r²SCAN+rVV10 gives the band of the O-H stretch of hydrogen-bonded OH bonded to La and Si (the lower in wavenumber of 2 such; one mode per cell) at the reacting site before the step La-O-H* + Hf(NMe2)4 → La-O-Hf(NMe2)3* + HNMe2 (earlier: LaCp3 binds at O-H and loses Cp as CpH, then H2O replaces the grafted group's Cp with OH, releasing CpH (twice)) on α-cristobalite SiO2(101) with 4.9 single silanols per nm² (1.6 nm² cell) (remark: not checked against measurements; other bonds also changed, which the equation doesn't show) an infrared intensity (per cell, field normal to the surface) of 360 km/mol.